compound  space group  method  result
Ta5Cr4Rh  P4/mmm  r²SCAN  unscreened plasma energy of free electrons 4.07 eV; least unscreened plasma energy over polarisations 2.95 eV; lowest plasmon 22.37 eV; sunlight absorbed by an opaque piece 41 %; daylight through a 10 nm film 16 %; width of hyperbolic range 0.00 eV
Zr3NiBi  P21/m, No. 11  r²SCAN  unscreened plasma energy of free electrons 2.31 eV; least unscreened plasma energy over polarisations 1.77 eV; lowest plasmon 16.02 eV; sunlight absorbed by an opaque piece 46 %; daylight through a 10 nm film 27 %; width of hyperbolic range 0.00 eV
ScIr2Ga3  Cmcm  r²SCAN  unscreened plasma energy of free electrons 4.60 eV; least unscreened plasma energy over polarisations 3.80 eV; lowest plasmon 14.77 eV; plasmonic quality −ε1/ε2 at 633 nm 0.13; sunlight absorbed by an opaque piece 43 %; daylight through a 10 nm film 27 %
ScHf3Al8  R3m, No. 160  r²SCAN  unscreened plasma energy of free electrons 2.52 eV; lowest plasmon 16.61 eV; sunlight absorbed by an opaque piece 40 %; daylight through a 10 nm film 13 %; width of hyperbolic range 0.00 eV; mean interband ε2 from 800 to 2500 nm 38
ScPtGa4  Cmcm, No. 63  r²SCAN  unscreened plasma energy of free electrons 4.48 eV; least unscreened plasma energy over polarisations 3.56 eV; lowest plasmon 14.96 eV; sunlight absorbed by an opaque piece 37 %; daylight through a 10 nm film 15 %; width of hyperbolic range 0.00 eV
Ta2Nb5Sn  I4/mmm, No. 139  r²SCAN  unscreened plasma energy of free electrons 4.15 eV; least unscreened plasma energy over polarisations 3.60 eV; lowest plasmon 20.14 eV; plasmonic quality −ε1/ε2 at 633 nm 0.41; sunlight absorbed by an opaque piece 37 %; daylight through a 10 nm film 25 %
Ta3Nb4Au2  C2/m, No. 12  r²SCAN  unscreened plasma energy of free electrons 3.75 eV; least unscreened plasma energy over polarisations 3.32 eV; lowest plasmon 15.36 eV; plasmonic quality −ε1/ε2 at 633 nm 0.24; sunlight absorbed by an opaque piece 35 %; daylight through a 10 nm film 19 %
BaPdCuSn2  P4/nmm, No. 129  r²SCAN  unscreened plasma energy of free electrons 4.77 eV; least unscreened plasma energy over polarisations 3.52 eV; lowest plasmon 11.50 eV; plasmonic quality −ε1/ε2 at 633 nm 0.80; sunlight absorbed by an opaque piece 38 %; daylight through a 10 nm film 45 %